First-principles data

At the r²SCAN level, V₅Pt in Cmmm shows a volume of 13.4 A^3/atom.
According to GGA-PBEsol, CoRuNiAl in P4/nmm ((1,1) superlattice) has an electronic density of states near the Fermi level (within about 0.4 eV) of 1.178 states/eV per atom, a DOS spin polarization near EF of -18.46 % and a highest spin moment of any atom of 1.060 μB.
According to r²SCAN, NbIr₃ in P6₃/mmc has a crystal density of 18.69 g/cm^3, an average nearest-neighbor distance of 2.739 angstrom, an a-axis lattice constant of 5.550 angstrom, a lattice parameter c of 4.461 angstrom and a mean separation ⟨d⟩ between niobium and its 12 closest neighbors of 2.768 angstrom. Measurements on NbIr3 (L12, Pm-3m) find a density of 18.8 g/cm³.
According to SCAN+rVV10, TiCu₂ in P6/mmm (remark: doubtful: the cell isn't fully relaxed) has an electronic density of states near the Fermi level (within about 0.4 eV) of 0.646 states/eV per atom.
According to r²SCAN, MoPdCoNiGe2 in P4mm (1 + 1 superlattice) has a computed E_gap of 0.00 eV.
At the r²SCAN level, HfRh₂P₂ in P3̄m1 shows a formation energy of -1.06 eV/atom.
At the GGA-PBEsol level, BaPdAgSb2 in P4/nmm shows a computed E_gap of 0.00 eV.
At the r²SCAN level, KInSb in C2/m shows a mh* (harmonic average over directions) of 0.516 mₑ.
According to optB88-vdW, LaYN₂ in P4/mmm ((1,1) superlattice) has a computed E_gap of 0.00 eV.
At the r²SCAN level, SrCaPd₄Al₂ in Pmm2 ((1,1) superlattice) shows a volume of 21.2 A^3/atom.
According to RPA@r2SCAN, Ir₂Pb₃ in P3̄m1 has a formation energy of 0.28 eV/atom.
At the r²SCAN level, CaIrPtSiGe in P2₁/m ((2,2) superlattice) shows a mean separation ⟨d⟩ between silicon and its 4 closest neighbors of 2.425 angstrom and a mean separation ⟨d⟩ between germanium and its 4 closest neighbors of 2.488 angstrom.